| Crystal | Symmetry | System | Theory | Remark | Result |
|---|---|---|---|---|---|
| HfS₂ (hafnium disulfide) | R3̄m | sheet, 2 layers | MGGAC | - | IP 7.1 eV |
| Sr₃Co₂O₄Cl₂ | I4/mmm | (101) slab, 11.4 Å film | r²SCAN+rVV10 | doubtful | N(E) within ~0.2 eV of E_F 0.158 states/eV per atom |